Calculated properties

Cd5ZnS2Te4 [Cm], -1.5% biaxial strain in the (001) plane by hybrid DFT (HSE06) => computed band gap 1.37 eV
triclinic C20H14F4O4 [#2], at 2 GPa by DD-r2SCANH => computed band gap 4.71 eV